Within r2SCAN, cubic TaCu3 (Pm-3m) (lattice parameters set to TaCo3 values) is found to have a density of states within about 0.2 eV of the Fermi level of 1.272 states/eV per atom and a mean Fermi velocity of 2.631 10⁵ m/s.

monoclinic Hg3AsClI2 (Pm) was studied in PBEsol (remark: doubtful: the gap is so narrow that the bands may be inverted), where its hole mass (harmonic mean over directions) equals 0.068 m_e.

rhombohedral In5Ga2P3Bi4 (R3m) was studied in PET-MAD-S 1.6 (machine-learned potential), where its volume equals 31.1 Å³ per atom.

Within PBEsol, rhombohedral HgIn4Bi4Se (R3m) is found to have a volume of 36.2 Å³ per atom.

Within LDA, wurtzite cadmium oxide (P63mc) (under biaxial strain of +1.5% in the (10-10) plane) is found to have an energy relative to the unstrained cell of 1.526 meV/atom and a mean in-plane stress, positive in tension of 1.057 GPa.

alpha-tin (Fd-3m) was studied in rSCAN, where its density of states within about 0.2 eV of the Fermi level equals 0.030 states/eV per atom.

Within WC, rhombohedral ordered Ge0.5Si0.5C (R3m) (under 10 GPa) is found to have a calculated band gap of 0.22 eV.

monoclinic Mg2ScAl3O8 (Cm) was studied in r2SCAN, where its mean distance from the Sc site to its 6 nearest neighbours equals 2.079 Å.

Within r2SCAN, Zn2AuCu (P4/mmm) (on the lattice of Pt2AuCu) is found to have a density of states within about 0.2 eV of the Fermi level of 0.265 states/eV per atom, a mean Fermi velocity of 10.06 10⁵ m/s, a Drude plasma energy (mean over directions) of 8.689 eV, a Drude plasma energy (in the basal plane) of 8.785 eV, a Drude plasma energy (along c) of 8.494 eV and a resistivity times mean free path, ρλ (mean over directions) of 8.354 10⁻¹⁶ Ω m².

Within MACE-MPA-0 (machine-learned potential), rhombohedral CdZn6S7 (R3m) is found to have an energy of formation of -0.78 eV per atom.

ZnGaAlS3O (P1) was studied in SevenNet-0 (machine-learned potential), where its transverse speed of sound in a polycrystal equals 2.777 km/s and its elastic Debye temperature equals 342.7 K.

MgHg2ZnSe4 (R3m) (+1.6% uniaxial strain along [0001]) was studied in HISS+SOC, where its calculated smallest direct gap equals 1.139 eV, its energy relative to the unstrained cell equals 1.572 meV/atom and its uniaxial stress, positive in tension equals 1.208 GPa.